Simulation summary

Q: What does HSE06 ΔSCF on r²SCAN geometries give for an O atom (neighbours Ga at 1.87 Å (which has 5 O), Ga at 1.89 Å (4 O), Zn at 2.00 Å (4 O), In at 2.24 Å (6 O)) in amorphous InGaZnO4 (cooled at 3 K/ps) (defect-free, quenched sample 8) (remark: not checked against measurements; a learned potential made the glass)?
A: The ΔBE(O 1s) relative to the O mean in the defect-free film is 0.84 eV.

Q: What does rev-vdW-DF2 give for the band of the Si-O stretch of OH bonded to Hf and Si (mixed with the motion of the slab's own bonds; one mode per cell) at the reacting site after the step Hf-O-H* + ZrCl4 → Hf-O-ZrCl3* + HCl (earlier: HfCl4 binds at O-H and loses Cl as HCl, then H2O replaces the grafted group's Cl with OH, releasing HCl (three times)) on hydroxylated (101) face of α-cristobalite SiO₂ with 4.9 OH nm⁻² present as single silanols (1.6 nm² supercell) (remark: such values missed their lab check in r2SCAN+rVV10; the product may have lower forms; less sure, as it couples to atoms that were held)?
A: The band position (harmonic approximation) is 787 cm⁻¹.